{"formula": "aqueous conversion of [Ce(NO3)(OH)(H2O)6]⁺ (distorted tricapped trigonal prismatic, doublet, ligand bound by 2 O) to [Ce(NO3)(OH)(H2O)5]⁺ (dodecahedral, doublet, ligand bound by 2 O)", "case": "balanced by liquid water; ligand, in any protonation state: nitrate", "xc": "ωB97M-V/SMD//B3LYP-D4 with no outer waters", "remark": "not checked against measurements", "ΔG°(25 °C) [kJ mol⁻¹]": 7.7}
{"formula": "the aqueous conversion of [Sn(C5H7O2)(H2O)2]⁺ (distorted seesaw, singlet, ligand bound by 2 carbonyl O) to [Sn(C5H7O2)(H2O)3]⁺ (square pyramidal, singlet, ligand bound by 2 carbonyl O)", "case": "balanced by liquid water; ligand, in any protonation state: acetylacetonate", "xc": "ωB97M-V/SMD//B3LYP-D4 with no outer waters", "remark": "not checked against measurements", "ΔG°(25 °C) [kJ mol⁻¹]": 15.9}
{"formula": "aqueous conversion of C4H5O5⁻ (singlet, closed by a hydrogen bond from an acidic OH to another of its oxygens, protonated at alcohol O and carboxyl O) to C4H5O5⁻ (singlet, protonated at alcohol O and carboxyl O)", "case": "ligand, in any protonation state: L-malate", "xc": "PBE0-D3(BJ)/SMD//B3LYP-D4 with no outer waters", "remark": "not checked against measurements", "ΔG°(25 °C) [kJ mol⁻¹]": 19.9}
{"formula": "the aqueous conversion of [Fe(C2H8NO)2(OH)2(H2O)2]³⁺ (octahedral, sextet, ligand bound by 2 alcohol OH, protonated at amine N ×2 and coordinated alcohol O ×2) to [Fe(C2H7NO)2(H2O)3]³⁺ (octahedral, sextet, ligand bound by 1 alcohol O, 1 alcohol OH and 1 amine N, protonated at amine N and coordinated alcohol O)", "case": "balanced by liquid water; ligand, in any protonation state: ethanolamine", "xc": "PBE0-D3(BJ)/SMD//B3LYP-D4 with no outer waters", "remark": "not checked against measurements", "ΔG°(25 °C) [kJ mol⁻¹]": 0.9}
{"formula": "aqueous conversion of [In(C6H5O7)(H2O)3] (octahedral, singlet, ligand bound by 1 alcohol O and 2 carboxyl O, protonated at carboxyl O) to [In(C6H6O7)(OH)(H2O)2] (octahedral, singlet, ligand bound by 1 alcohol OH and 2 carboxyl O, protonated at carboxyl O and coordinated alcohol O)", "case": "balanced by liquid water; ligand, in any protonation state: citrate", "xc": "r2SCAN-D4/SMD//B3LYP-D4 with no outer waters", "remark": "not checked against measurements", "ΔG°(25 °C) [kJ mol⁻¹]": 20.5}
{"formula": "the aqueous conversion of [In(C2H5O7P2)(OH)(H2O)3]⁻ (octahedral, singlet, ligand bound by 2 phosphoryl O, protonated at alcohol O and phosphoryl O) to [In(C2H5O7P2)(OH)(H2O)2]⁻ (octahedral, singlet, ligand bound by 3 phosphoryl O, protonated at alcohol O and phosphoryl O)", "case": "balanced by liquid water; ligand, in any protonation state: 1-hydroxyethane-1,1-diphosphonate", "xc": "r2SCAN-D4/SMD//B3LYP-D4 with no outer waters", "remark": "not checked against measurements", "ΔG°(25 °C) [kJ mol⁻¹]": 25.8}
{"formula": "the aqueous conversion of [Cd(NH2OH)(OH)(H2O)4]⁺ (octahedral, singlet, ligand bound by 1 amine N, protonated at O on N) to [Cd(NH2OH)(OH)(H2O)3]⁺ (trigonal bipyramidal, singlet, ligand bound by 1 amine N, protonated at O on N)", "case": "balanced by liquid water; ligand, in any protonation state: hydroxylamine", "xc": "ωB97M-V/SMD//B3LYP-D4 with no outer waters", "remark": "not checked against measurements", "ΔG°(25 °C) [kJ mol⁻¹]": 5.7}
{"formula": "aqueous conversion of [SbCl(OH)2] (trigonal pyramidal, singlet) to [SbCl(OH)2(H2O)] (seesaw, singlet)", "case": "balanced by liquid water", "xc": "r2SCAN-D4/SMD//B3LYP-D4 with no outer waters", "remark": "not checked against measurements", "ΔG°(25 °C) [kJ mol⁻¹]": 0.9}
{"formula": "aqueous conversion of [WO2(C2H5O2)(OH)(H2O)] (distorted octahedral, singlet, ligand bound by 1 alcohol O and 1 alcohol OH, protonated at coordinated alcohol O) to [WO(C2H4O2)(OH)2(H2O)] (octahedral, singlet, ligand bound by 2 alcohol O)", "case": "balanced by liquid water; ligand, in any protonation state: ethylene glycol", "xc": "LC-ωPBE-D3(BJ)/SMD//B3LYP-D4 with no outer waters", "remark": "not checked against measurements", "ΔG°(25 °C) [kJ mol⁻¹]": 5.8}
{"formula": "aqueous conversion of [Bi(NH2OH)(H2O)7]³⁺ (dodecahedral, singlet, ligand bound by 1 O on N, protonated at amine N) to [Bi(NH2OH)(H2O)8]³⁺ (tricapped trigonal prismatic, singlet, ligand bound by 1 amine N, protonated at O on N)", "case": "balanced by liquid water; ligand, in any protonation state: hydroxylamine", "xc": "LC-ωPBE-D3(BJ)/SMD//B3LYP-D4 with no outer waters", "remark": "not checked against measurements", "ΔG°(25 °C) [kJ mol⁻¹]": 28.1}
{"formula": "aqueous conversion of [CrCl(H2O)4]⁺ (square pyramidal, quintet) to [CrCl(H2O)3]⁺ (square planar, quintet)", "case": "balanced by liquid water", "xc": "r2SCAN-D4/SMD//B3LYP-D4 with no outer waters", "remark": "not checked against measurements", "ΔG°(25 °C) [kJ mol⁻¹]": 10.9}
{"formula": "the aqueous conversion of [Ag(SO4)(H2O)3]⁻ (distorted tetrahedral, singlet, ligand bound by 1 sulfuryl O) to [Ag(SO4)(H2O)2]⁻ (T-shaped, singlet, ligand bound by 1 sulfuryl O)", "case": "balanced by liquid water; ligand, in any protonation state: sulfate", "xc": "ωB97M-V/SMD//B3LYP-D4 with no outer waters", "remark": "not checked against measurements; a structure keeps a stray imaginary mode", "ΔG°(25 °C) [kJ mol⁻¹]": 0.1}